[DFT (r2SCAN)] monoclinic HfO2 (P21/c), Ba on Hf's site next to F on O's site, charge -1, on the O site with 3 Hf at 2.04 to 2.14 Å (remark: such values missed their lab check, which had only other elements; the frozen core may make Hf's shifts 10 to 20% too large): initial-state Hf 4f core-level binding energy shift relative to the pristine crystal for an atom 2.7 Å from the defect center = 0.04 eV, initial-state Hf 4f core-level binding energy shift relative to the pristine crystal for an atom 3.1 Å from the defect center = 0.10 eV